{"compound": "RuGe2", "space_group": "I4/mcm", "method": "HSE06", "volume [Å³/atom]": 15.3}
{"compound": "orthorhombic ScAgHfS4", "space_group": "Imma", "system": "fixed ScAgHfSe4 cell", "method": "HSE06", "calculated band gap [eV]": 1.97}